Simulation summary

Q: What does DFT-PBE give for a two-dimensional structure of AgP2BiSe6?
A: The lattice constant a is 6.747 Å, the mean distance to the nearest neighbour is 2.348 Å, the height between the outermost atoms is 3.585 Å, the shortest distance from Se to its first shell of neighbours is 2.208 Å and the longest distance from Se to its first shell of neighbours is 2.220 Å.

Task: estimate the DFT-PBEsol result for Ti4C3 (R-3m, rhombohedral) (under biaxial strain of +1.5% in the (10-10) plane).
Answer: lattice constant a 3.477 Å, lattice constant c 24.58 Å, density 4.329 g/cm³, mean distance to the nearest neighbour 2.063 Å, shortest distance from C to its first shell of neighbours 2.028 Å and longest distance from C to its first shell of neighbours 2.240 Å